Simulation summary

With r2SCAN, we obtain for a vacancy of Ga in zinc-blende GaP (F-43m) (net spin 1 μB at charge -2 and 0 μB at charge -3) (remark: such energies were too low in their lab check) a photon energy of vertical emission on electron capture at charge -2, if radiative of 0.73 eV, a vertical optical ionization energy, electron to the conduction band, initial charge state -3 of 1.08 eV, an Eem^vert (h⁺ capture, initial q = -3) of 0.77 eV and a vertical hole photoionization energy of the defect in charge state -2 of 1.12 eV.